| Crystal | System | Functional | Remark | net number of Ni atoms deposited per unit area per cycle at 100 °C [atoms/nm²] | net number of Si atoms deposited per unit area per cycle at 100 °C [atoms/nm²] | net number of Ni atoms deposited per unit area per cycle at 200 °C [atoms/nm²] | net number of Si atoms deposited per unit area per cycle at 200 °C [atoms/nm²] |
|---|---|---|---|---|---|---|---|
| thermal ALD of Ni2Si on Ni-terminated δ-Ni2Si(100) (axes b < a < c) from Ni(iPr-dad)2, then SiH3N(CH3)2 | doses: 10 Pa for 2 s then 100 Pa for 10 s, with 5 s purges, iPr-dad: 1,4-diisopropyl-1,4-diazabutadiene | a mean-field microkinetic model on optB88-vdW//rev-vdW-DF2 (worse than guessing on published processes) | this model missed its lab check; growth from the precursor alone may be false; the model has no sink for the precursor's carbon, so any that stays limits growth; saturation is unsure, as dense layers rebuild the surface; no growth of Ni2Si, with solid C favoured; that may be false, as this functional puts deposition too far uphill | 0.00 | 0.00 | 0.036 | 0.072 |